orthorhombic HfO2 in #29, N_O-Ta_Hf complex, charge +1, spin 1/2, on the O site with 3 Hf at a mean 2.10 Å, about C1 symmetry, nucleus: Hf with 6 O at 2.03 to 2.24 Å and 1 N at 2.25 Å, 2.25 Å from the atom with the most spin / HSE06 (remark: the electron may be partly the host's own) / Voronoi atomic spin population ρ: -0.006 electrons / d-orbital spin population in the atom's PAW sphere: -0.007 electrons